{"formula": "Ta2Nb2Ru", "sg": "I4/mmm", "case": "(110) surface, 4.5 Å film", "xc": "HSE06", "computed band gap [eV]": 0.0}
{"formula": "Ti2InN MAX phase", "xc": "PBEsol", "density of states within about 0.2 eV of the Fermi level [states/eV per atom]": 0.557}
{"formula": "LaCoN3 (lanthanum cobalt nitride)", "sg": "C2/m, No. 12", "case": "neutral F interstitial defect, 30-atom supercell, referenced to the pure elements", "xc": "r²SCAN+rVV10", "remark": "doubtful: it includes the strain energy of another functional's geometry", "formation energy [eV]": -4.5}
{"formula": "Ga2Al4P3As3", "sg": "Pm, No. 6", "case": "neutral antisite Ga on the Al sublattice (site 1 of 4), 24-atom supercell, referenced to the pure elements", "xc": "PET-OMat-S+D3(BJ) (machine-learned potential)", "formation energy [eV]": 0.3}
{"formula": "Sc3PdAg3O8", "sg": "C2/m", "case": "neutral Ag vacancy (site 2 of 2), 30-atom cell", "xc": "r²SCAN+D3(BJ)", "remark": "doubtful", "net spin moment of the cell [μB]": 0.471, "largest spin moment on one atom [μB]": 0.088}
{"formula": "CsAgBr2 (cesium silver bromide)", "case": "(100) film, ~10 Å thick", "xc": "r2SCAN", "electron affinity [eV]": 2.8}
{"formula": "V5P3 (vanadium phosphide)", "sg": "P63/mcm, No. 193", "case": "neutral vacancy on the vanadium sublattice (15-fold site), supercell of 32 atoms", "xc": "r2SCAN", "density of states within about 0.4 eV of the Fermi level [states/eV per atom]": 0.804}
{"formula": "La2FeZnC (lanthanum iron zinc carbide)", "sg": "P4/mmm, No. 123", "xc": "HSE06", "density of states within about 0.4 eV of the Fermi level [states/eV per atom]": 0.455}
{"formula": "ScPdP", "sg": "Pnma", "xc": "r²SCAN+SOC", "remark": "doubtful: it includes the strain energy of another functional's geometry", "formation energy [eV/atom]": -1.3}
{"formula": "Ti4SiC2Sb", "sg": "P-6m2, No. 187", "case": "(11-20) facet, 6.2 Å thick layer", "xc": "vdW-DF", "density of states within about 0.2 eV of the Fermi level [states/eV per atom]": 0.649}
{"formula": "Mo3ReSe8 (molybdenum rhenium selenide)", "sg": "Imm2, No. 44", "case": "substitutional P impurity at the Se site (site 4 of 4), 1 out of 16", "xc": "rVV10", "density of states within about 0.4 eV of the Fermi level [states/eV per atom]": 0.237}
{"formula": "BaZn2Al5 intermetallic", "sg": "Immm, No. 71", "xc": "r2SCAN", "formation energy [eV/atom]": -0.2}
{"formula": "HgZnSeTe", "sg": "P3m1, No. 156", "case": "neutral vacancy on the Zn sublattice (next to 3 Se and 1 Te), 32-atom supercell, referenced to the pure elements", "xc": "AM05", "remark": "doubtful: it includes the strain energy of another functional's geometry", "formation energy [eV]": 2.1}
{"formula": "NbPtGe (niobium platinum germanide)", "sg": "P21/m, No. 11", "xc": "MACE-MPA-0 (machine-learned potential)", "formation energy [eV/atom]": -0.5}
{"formula": "Ta3V4Sn", "sg": "P4/mmm", "case": "neutral V-on-Ta antisite (site 1 of 3), 32-atom cell, from the pure elements", "xc": "MS-B86bl", "remark": "doubtful: it includes the strain energy of another functional's geometry", "formation energy [eV]": 0.1}
{"formula": "ScZr5Zn4 intermetallic", "sg": "P4/mmm, No. 123", "case": "(110) facet, 9.2 Å thick layer", "xc": "HISS", "computed band gap [eV]": 0.0}